Simulation summary

| compound | symmetry | theory | total magnetic moment per atom [μB/atom] |
|---|---|---|---|
| KCu$_2$Si | R-3m | r2SCAN | 0.00 |